Simulation summary

Within PBEsol, Pb2SnHf3O9 (P4/mmm, no. 123) (with the lattice vectors of Pb2SnTi3O9) is found to have a mean NN distance of 2.117 Å and an average distance from the Hf site to its 6 nearest neighbors of 1.957 Å.

Within PBE, HgS (P3_221, no. 154) is found to have a calculated smallest valence-to-conduction band gap at the same k-point of 1.866 eV. As measured, it has a band gap of 2.0 eV (red form).

Al6ScInN8 (R-3m, no. 166) (+1% (0001) biaxial strain) was studied in PBE, where its E_strain equals 3.247 meV per atom and its average in-plane normal stress (+ tensile, − compressive) equals 5.649 GPa.

Na2TiMoO6 (P4/mmm, no. 123) was studied in AM05 (remark: doubtful), where its density of states within about 0.2 eV of the Fermi energy equals 0.080 states/eV per atom.

In3Ga2P2As3 (R3m, no. 160) was studied in rev-vdW-DF2, where its average volume per atom equals 26.0 Å^3/atom.

BaSrTi2O6 (Cm, no. 8) (biaxially strained by +4.5% in the (001) plane, cell otherwise fixed) was studied in r²SCAN, where its low-frequency dielectric constant equals 337.9. Measurements on unstrained Ba0.5Sr0.5TiO3 (alloy, cubic, Pm-3m) find a static permittivity of 1182 (ceramic, 298 K, at 1 kHz, grain size 0.28 um, loss tangent 1.31).

Al5N2PAs2 (R3m) (-2.4% uniaxial strain along [0001], other dimensions held) was studied in PBE, where its E_strain equals 6.675 meV per atom and its σ_uniaxial (tensile > 0) equals -5.159 GPa.

Ag2H2OTe (Pm) was studied in PBEsol (remark: without LO-TO splitting), where its maximum zone-center phonon frequency (no LO-TO splitting) equals 3553 cm⁻¹.

Within PBE, MnFeTi4O8 (F-43m, no. 216) (+2% (001) biaxial strain) is found to have a total magnetic moment per atom of 0.42 Bohr magnetons per atom.

Li3Cu (Pm-3m) was studied in PBE (remark: doubtful), where its average vF equals 6.306 10⁵ m/s.

CaHfO2F2 (R3m, no. 160) (-2.4% [11-20] uniaxial strain) was studied in LDA, where its unit-cell parameter c equals 18.19 Å, its mass per unit volume equals 6.928 g/cm^3, its mean NN distance equals 2.115 Å, its shortest O–neighbor distance in the first coordination shell equals 1.953 Å, its distance from O to its farthest first-shell neighbor equals 2.652 Å and its average strain perpendicular to the loading direction equals 0.855 %.

AsAl2BN4 (Cm) (at 6 GPa) was studied in SCAN, where its electron band mass equals 1.11 m₀.

Within PBE, MgSnZnO3 (P3m1, no. 156) is found to have an average volume per atom of 15.0 Å^3/atom.

A two-dimensional (2D) nanosheet of Ga4Se3S (biaxial strain ε∥ = +1%) was studied in PBEsol, where its E_strain equals 1.479 meV per atom and its mean normal membrane stress (tension positive) equals 0.933 N/m.

Within SevenNet-l3i5 (machine-learned potential), Ba2SrTi3O9 (Cmmm) (+1.6% uniaxial strain along [100], other dimensions held) is found to have an E_strain of 2.986 meV per atom and a σ_uniaxial (tensile > 0) of 4.587 GPa.

Ca2FeSbO6 (P21/m) (+3% biaxial strain in the (100) plane) was studied in MACE-MPA-0 (machine-learned potential) (remark: not the ground state), where its E_strain equals 17.48 meV per atom and its average in-plane normal stress (+ tensile, − compressive) equals 7.357 GPa.